Task: estimate the r²SCAN+rVV10 result for AgHgSe (C2/m).
Answer: splitting of the top two valence bands 0.78 eV

Task: estimate the r²SCAN+rVV10 result for ordered AgTe0.5Se0.5S (Cc).
Answer: electron effective mass 0.48 m_e

Task: estimate the r²SCAN result for Ga$_{16}$Ru$_7$Hf$_6$ (Fm-3m, no. 225).
Answer: C11 196 GPa, C12 135 GPa and C44 97.5 GPa

Task: estimate the r²SCAN result for AuMg$_4$Sr (Pmma, no. 51).
Answer: EFG tensor eigenvalue V$_{zz}$ for Sr 3.76 ×10²¹ V/m², asymmetry parameter of the electric field gradient at Sr 0.57, magnitude of the Sr quadrupole coupling constant 27.8 MHz and highest pure quadrupole resonance frequency of strontium 4.50 MHz

Q: What does r²SCAN+rVV10 give for VCs$_4$Po$_4$ (P4$_2$/nmc, no. 137)?
A: The mean Bader basin volume V$_{Bader}$ of Cs is 44.1 Å³, the mean Bader basin volume V$_{Bader}$ of V is 14.2 Å³ and the mean Bader basin volume V$_{Bader}$ of Po is 64.6 Å³.

Q: What does r²SCAN give for eta-carbide Co$_6$Mo$_6$C?
A: The net magnetization is 0.73 μ_B/atom.

Q: What does r²SCAN give for the 193Ir Mössbauer spectrum of PdIrB (P2$_1$/m, no. 11)?
A: The iridium isomer shift referenced to metallic iridium is -0.11 mm/s.

Task: estimate the r²SCAN result for Ni$_4$Zr$_2$ScGe$_4$ (Immm, no. 71).
Answer: modulus of rigidity (G) 91.2 GPa, elastic modulus 229 GPa, Poisson's ratio 0.26, ρ 7.58 g/cc, bulk modulus 156 GPa and universal anisotropy index A^U 0.07